First-principles data

When LiLa₂RhO₆ (P2₁/c, No. 14) is calculated with DFT (r2SCAN), the magnetization M is 0.20 Bohr magnetons per atom.
When Na3LiIrO4 (P-1) is calculated with DFT (r2SCAN), the magnetization M is 0.00 Bohr magnetons per atom.
We ran DFT (PBE) on RhPS (R3, No. 146) and found that its magnetization M is 0.00 Bohr magnetons per atom.
We ran r2SCAN+U on Li2CoFe3O6 (C2/m) (remark: the magnetic order is undecided) and found that its magnetization M is 0.92 Bohr magnetons per atom.
We ran DFT (PBE) on GdPt₅ (P6/mmm, No. 191) and found that its magnetization M is 1.16 Bohr magnetons per atom.
When MnWO₄ (manganese tungstate) (C2, No. 5) is calculated with r2SCAN+U, the magnetization M is 0.00 Bohr magnetons per atom.
When C3N2S6 (P1) is calculated with r2SCAN+D4, the magnetization M is 0.00 Bohr magnetons per atom.
We ran r2SCAN+rVV10 on Sr₂MnAs₂ (Ibam, No. 72) and found that its magnetization M is 0.00 Bohr magnetons per atom.
We ran r2SCAN+U on MgVBrCl₃ (P2/m, No. 10) and found that its magnetization M is 0.00 Bohr magnetons per atom.
We ran DFT (r2SCAN) on CaCo₂ (Fd3̄m, No. 227) and found that its magnetization M is 0.94 Bohr magnetons per atom.
We ran r2SCAN+U on AgMn(PO₄)₂ (C2/m, No. 12) and found that its magnetization M is 0.00 Bohr magnetons per atom.
We ran DFT (r2SCAN) on ZrNi₃Au₂ (R3m, No. 160) and found that its magnetization M is 0.00 Bohr magnetons per atom.